{"formula": "monoclinic LiSe4TiV(010) surface", "sg": "Cm", "case": "thickness t = 6.9 Å", "xc": "r²SCAN", "maximum local spin moment [Bohr magnetons]": 2.005}
{"formula": "clinopyroxene Ge2InNaO6", "case": "nitrogen at the oxygen position (2-fold site), 1 of 24 replaced", "xc": "GGA-PBEsol", "remark": "doubtful: two programs disagree under PBEsol", "maximum local spin moment [Bohr magnetons]": 0.599}
{"formula": "orthorhombic AlB4Mn3", "sg": "Pmmm", "xc": "r²SCAN", "remark": "doubtful: the cell may not be fully relaxed", "maximum local spin moment [Bohr magnetons]": 1.972}
{"formula": "monoclinic CrF5Sr", "sg": "C2/c", "xc": "SCAN+rVV10", "maximum local spin moment [Bohr magnetons]": 2.819}
{"formula": "NdSBr", "sg": "P21/c", "case": "(010) surface, 10.5 Å film", "xc": "GGA-PBEsol", "maximum local spin moment [Bohr magnetons]": 3.078}
{"formula": "trigonal CN2O2Sm2", "sg": "P-3m1", "xc": "HSE", "maximum local spin moment [Bohr magnetons]": 4.878}
{"formula": "cubic BaCoO6PbU", "sg": "F-43m", "xc": "PBEsol+U", "maximum local spin moment [Bohr magnetons]": 2.613}
{"formula": "zinc-blende GeSi", "case": "sodium at the silicon position, 1 of 27 replaced", "xc": "r2SCAN+rVV10", "maximum local spin moment [Bohr magnetons]": 0.151}